Within r2SCAN meta-GGA, ZrRhCu2 (I4/mmm) is found to have a share of sunlight that a flat surface absorbs of 48 %, a plasmonic quality −ε1/ε2 at 250 nm of 0.42, a reflectance at 250 nm of 52 %, a transmittance of daylight through a film 10 nm thick of 16 %, a contrast of the reflectance between polarisations at 250 nm of 9 points and a ratio of the second-greatest to the greatest of the three principal plasma energies of 1.

Within r2SCAN+rVV10 with independent particles and r2SCAN+rVV10's gap, at long wavelengths, Li4CdN2 (R3m) is found to have a long-wave birefringence by independent particles of 0.678 and a long-wave refractive index by independent particles of 2.69.

Within rev-vdW-DF2, monoclinic GaICl4 (No. 12) is found to have a volume of 32 Å³ per atom.

Within DFT (PBEsol), Sc2TlN (P63/mmc) is found to have a phonon-limited resistivity at 300 K of 18 μΩ cm.

BaHSBr (Cm) was studied in r2SCAN+rVV10, where its calculated least direct gap equals 4.11 eV.

tetragonal Li2ZnTiO4 (No. 82) was studied in r2SCAN, of the electrons alone, at long wavelengths, where its refractive index equals 1.861 and its birefringence equals 0.073.

Within r2SCAN meta-GGA, tetragonal Ra2BiNbO6 (No. 87) is found to have a density of 8.65 g/cm³, an energy above competing phases of 0 meV/atom and a cohesive energy of 5.51 eV/atom.

triclinic Li5BiO5 (No. 2) was studied in HSE06 hybrid DFT, where its magnetic moment equals 0.0 μB per atom.

Within an independent-particle absorption spectrum (r2SCAN, shifted to HSE06's gap), hexagonal InBO2 (No. 176) is found to have a birefringence at 589 nm of 1.391, a refractive index at 589 nm of 2.37 and a calculated height of the onset of absorption above the band gap of 0.15 eV.

Within r2SCAN+D4, demicheleite-(Br) (bismuth sulfobromide) (No. 62) (window: 150 450) is found to have a strongest Raman line between 150 and 450 cm⁻¹ of 293 cm⁻¹, a scattering efficiency of the strongest Raman line between 150 and 450 cm⁻¹ of 3012.8 10⁻⁹ per cm and steradian, a scattering efficiency of all the Raman lines between 150 and 450 cm⁻¹, longitudinal ones aside of 5444.4 10⁻⁹ per cm and steradian, a share of the strongest Raman line between 150 and 450 cm⁻¹ in the area of all above 50 cm⁻¹, longitudinal ones aside of 27 % and a highest vibration at the zone centre, without the longitudinal shift of 298 cm⁻¹.

rhombohedral CaAs9 (No. 166) was studied in r2SCAN, from the optical spectrum, where its plasma energy of the free electrons equals 3.33 eV.

Within r2SCAN meta-GGA, IrPt4Al2Si (Pbam) is found to have a density of 15.38 g/cm³, an energy above competing phases of 118 meV/atom, a cohesive energy of 6.00 eV/atom and a states at Fermi level of 0.29 per eV per atom.

trigonal CaCuICl2 (No. 164) was studied in r2SCAN+rVV10, where its formation energy equals -1.7 eV per atom.

trigonal K2SnF6 (potassium hexafluorostannate) (No. 159) was studied in r2SCAN meta-GGA, where its magnetic moment equals 0.0 μB per atom.

Within r2SCAN meta-GGA, LiPd4In3 (Im-3m) is found to have a width of the hyperbolic range of photon energy of 0.00 eV, a chroma C* of 21, a lightness L* of 77, a redness a* of 16, a yellowness b* of 14 and a least plasma energy over polarisations of 6.91 eV.

Within r2SCAN+rVV10, triclinic BiSbCl4 (No. 1) is found to have a density of 4.66 g/cm³, an energy above competing phases of 100 meV/atom and a cohesive energy of 2.72 eV/atom.